Calculated properties

We ran PBEsol on CoSr2H5 [I4mm, no. 107] and found that its lowest ω_opt(Γ) (< 0 if imaginary) is 131.2 cm-1. We ran PBEsol on Pt3Pd4 [R3] and found that its lowest ω_opt(Γ) (< 0 if imaginary) is 103.6 cm-1. When Ni2ZrMgSb2 [R3m, no. 160] is calculated with SevenNet-0 (machine-learned potential), the lowest ω_opt(Γ) (< 0 if imaginary) is 80.07 cm-1. When KCsAs3 [Fmmm, no. 69] is calculated with PBEsol, the lowest ω_opt(Γ) (< 0 if imaginary) is -34.17 cm-1. We ran PET-OMat-S (machine-learned potential) on AuRu9Fe2 [P4/mmm, no. 123] and found that its lowest ω_opt(Γ) (< 0 if imaginary) is 88.42 cm-1. We ran PET-OMat-S (machine-learned potential) on Ni5PdMn [Imm2, no. 44] and found that its lowest ω_opt(Γ) (< 0 if imaginary) is 83.74 cm-1. When ScNi2Cd [Fm-3m] is calculated with PBEsol, the lowest ω_opt(Γ) (< 0 if imaginary) is 134.3 cm-1. When La8W2Te4SeS [C2/m] is calculated with PBEsol, the lowest ω_opt(Γ) (< 0 if imaginary) is -119.8 cm-1. We ran PBEsol on MnCr2Co5 [Cmmm] and found that its lowest ω_opt(Γ) (< 0 if imaginary) is 137.6 cm-1. When wurtzite InN [P63mc] (+2.25% biaxial strain in the (0001) plane) is calculated with GFN1-xTB (tight binding), the lowest ω_opt(Γ) (< 0 if imaginary) is 67.31 cm-1. We ran rVV10 on C14H10Sb4 [P-1, no. 2] (remark: doubtful: the k-mesh, or the interpolation on it, may be too coarse) and found that its lowest ω_opt(Γ) (< 0 if imaginary) is 46.70 cm-1. We ran r2SCAN on Hg2Mg2S3Te [R3m, no. 160] and found that its lowest ω_opt(Γ) (< 0 if imaginary) is 20.54 cm-1. When In2Cu8Sb [C2/m, no. 12] is calculated with SevenNet-0 (machine-learned potential) (remark: doubtful), the lowest ω_opt(Γ) (< 0 if imaginary) is -29.52 cm-1. When CS14 [R-3m, no. 166] (at 1.5 GPa) is calculated with HSE06+D3(BJ), the lowest ω_opt(Γ) (< 0 if imaginary) is 37.37 cm-1. When C28H12F4N4O2S2 [P-1] is calculated with r2SCAN+D3(BJ), the lowest ω_opt(Γ) (< 0 if imaginary) is 48.50 cm-1. We ran PET-MAD-S 1.6 (machine-learned potential) on RuBaPF [P4/nmm, no. 129] and found that its lowest ω_opt(Γ) (< 0 if imaginary) is 65.42 cm-1. When In4Ag [R-3m, no. 166] is calculated with MACE-MPA-0 (machine-learned potential), the lowest ω_opt(Γ) (< 0 if imaginary) is 21.45 cm-1. We ran PET-OMat-S (machine-learned potential) on V3HfO8 [C2/m, no. 12] and found that its lowest ω_opt(Γ) (< 0 if imaginary) is 21.83 cm-1. We ran PET-OMat-S (machine-learned potential) on Zn3Hg4Se2Te5 [R3m, no. 160] and found that its lowest ω_opt(Γ) (< 0 if imaginary) is 15.27 cm-1. We ran MACE-MPA-0 (machine-learned potential) on Bi2Si2O7 [C2/m] and found that its lowest ω_opt(Γ) (< 0 if imaginary) is 59.22 cm-1. When CdGe2 [R-3m] is calculated with PBEsol, the lowest ω_opt(Γ) (< 0 if imaginary) is 60.80 cm-1. We ran PET-OMat-S (machine-learned potential) on CoMn3Hf2 [R-3m, no. 166] and found that its lowest ω_opt(Γ) (< 0 if imaginary) is 116.9 cm-1. We ran PBEsol on Zr2RuGe2 [P4/mbm] and found that its lowest ω_opt(Γ) (< 0 if imaginary) is -35.31 cm-1. When C4H12F4O2Se2Sn2 [P-1, no. 2] is calculated with rVV10, the lowest ω_opt(Γ) (< 0 if imaginary) is 51.65 cm-1.